Computed values

Formula  Theory  Remark  0 K thermochemical limit for the reaction [eV]
gas-phase dissociative electron attachment e⁻ + MgH(OiPr) → Mg(OiPr)⁻ + H  PBE0-D3(BJ)//ωB97X-D3(BJ)  not checked against measurements  1.57
gas-phase dissociative ionization e⁻ + InBr3(NHMe2) → InBr2(NHMe2) + Br⁺ + 2 e⁻  r2SCAN-D4//ωB97X-D3(BJ)  not checked against measurements  15.29
gas-phase dissociative electron attachment e⁻ + Ta(NEt)Br3 → Ta(NEt)Br2 + Br⁻  B2GP-PLYP-D3(BJ)//ωB97X-D3(BJ)  not checked against measurements  1.17
e + MoF(OH) → OH + MoF+ + 2e (dissociative ionization, gas phase)  B2GP-PLYP-D3(BJ)//ωB97X-D3(BJ)  not checked against measurements  12.14
electron-induced loss of a singly charged chlorine cation from gas-phase CuCl(NH₃) leaving neutral Cu(NH₃) and 2 free electrons  CCSD(T)//ωB97X-D3(BJ)  not checked against measurements  17.98
gas-phase dissociative electron attachment e⁻ + SnMe(NMe2) → SnMe + NMe2⁻  r2SCAN-D4//ωB97X-D3(BJ)  not checked against measurements  2.17
dipolar dissociation (DD) channel e⁻ + BH(OH) → H⁻ + [B(OH)]⁺ + e⁻ (gas phase)  B2GP-PLYP-D3(BJ)//ωB97X-D3(BJ)  not checked against measurements  11.41
electron-induced loss of a singly charged fluorine cation from gas-phase SnH₂F₂ leaving neutral SnH₂F and 2 free electrons  r2SCAN-D4//ωB97X-D3(BJ)  not checked against measurements  22.51